First-principles data

melt-quenched amorphous InGaZnO4 (quench rate 3 K/ps), O atom (neighbours Ga at 1.85 Å (which has 4 O), Ga at 2.04 Å (5 O), Ga at 2.19 Å (5 O), In at 2.19 Å (7 O)), defect-free quenched configuration #7, spectral broadening 1 eV, measured ZnO peak used as the energy calibration standard | r²SCAN with a full core hole (remark: such values missed their lab check; a learned potential made the glass) | O K-edge absorption onset at a cross section of 0.25 Mb 532.44 eV | spectral centroid E_c of the oxygen K-edge absorption in the range 528 to 548 eV 538.96 eV | O K-edge NEXAFS peak position (1st of 3) 534.5 eV | O K-edge absorption peak energy (2nd of 3 peaks) 541.0 eV | position of the 3rd of 3 oxygen K-edge X-ray absorption peaks 547.0 eV